Computed values

Crystal & Symmetry & System & Method & Remark & Isotropic ¹³C hyperfine coupling a [MHz] & Axial ¹³C hyperfine coupling b (A∥ = a + 2b) [MHz] & Net spin on the atom (in its Voronoi cell) [electrons] \\
\hline
4H-SiC & P63mc & P on C's site next to a vacancy of C, 4H polytype, charge 0, spin 1/2, on the hexagonal site of C and the quasi-cubic site of C, about Cs symmetry, nucleus: C with 4 Si at 1.87 to 1.95 Å, 3.58 Å from the atom with the most spin, mean of 2 alike & PBEsol on HSE06 geometries & this charge is never the stable one & 20.5 & 3.14 & 0.032 \\